Calculated properties

[DFT (PBEsol)] Ce2Ru2Al2C [C2/m], -0.5% uniaxial strain along [100]: density of states within about 0.2 eV of the Fermi level = 1.768 states/eV per atom, spin polarisation near the Fermi level = 46.75 %, largest spin moment on one atom = 0.369 μB, energy relative to the unstrained cell = 0.044 meV/atom, uniaxial stress, positive in tension = -0.309 GPa
[SCAN] TiAgGa [P63/mmc]: density of states within about 0.2 eV of the Fermi level = 0.840 states/eV per atom
[MGGAC] tetragonal ordered FeS₀.₂₅Te₀.₇₅ [P4mm, tetragonal], +3% equibiaxial strain in (001): density of states within about 0.2 eV of the Fermi level = 0.810 states/eV per atom, spin polarisation near the Fermi level = -23.68 %, largest spin moment on one atom = 2.905 μB
[DFT (LDA)] rutile niobium(IV) oxide: density of states within about 0.2 eV of the Fermi level = 0.507 states/eV per atom, energy relative to the I41/a structure = 14.52 meV/atom